First-principles data

[SevenNet-l3i5+D3(BJ) (machine-learned potential)] C8H8OSe2 in P-1, no. 2, pressure: 2 GPa: volume = 9.6 Å³/atom
[rVV10] C9H8BrNO in P-1, no. 2, pressure: 6 GPa (remark: without LO-TO splitting): highest zone-center phonon = 3182 cm-1
[r2SCAN+D3(BJ)] C10H4O2Se4 in P-1, no. 2, at the lattice parameters of C10H4O2S4: electron effective mass = 1.82 m_e
[r2SCAN+D3(BJ)] C1 Te2 in Pbcn, no. 60, pressure: 1 GPa: lattice constant a = 6.317 Å, lattice constant b = 8.036 Å, lattice constant c = 7.412 Å, density = 4.717 g/cm³, mean distance to the nearest neighbour = 1.903 Å, shortest distance from C to its first shell of neighbours = 1.903 Å
[r2SCAN+D3(BJ)] C6H18AlCl3N2 in Pnma, no. 62, +2% [100] uniaxial strain: theoretical band gap = 6.61 eV
[PET-OMat-S (machine-learned potential)] B20 PtAl in P213, no. 198: volume = 14.8 Å³/atom
[HSE06] Be2 Ca1 F8 Na2 in R-3m, no. 166: theoretical smallest direct gap = 9.506 eV
[rev-vdW-DF2] Bi6 S2 Se2 Te5 in C2/m, no. 12: hole mass (harmonic mean over directions) = 0.167 m_e
[PBEsol] Ca3 Mn2 N4 in C2/m, no. 12, (010)-layered antiferromagnetic order: volume = 12.8 Å³/atom
[HSEsol] Co1 Cu10 Ru1 in Cm, no. 8, Imm2-ordered: theoretical band gap = 0.00 eV
[PBEsol] O1 Zr3 in P6322, no. 182, (11-20)-plane biaxial strain: +3%, cell clamped out of plane: density of states within about 0.2 eV of the Fermi level = 0.799 states/eV per atom, energy relative to the unstrained cell = 28.82 meV/atom, mean in-plane stress, positive in tension = 8.421 GPa
[r2SCAN+rVV10] Ni3S4 in R-3m: density of states within about 0.2 eV of the Fermi level = 0.368 states/eV per atom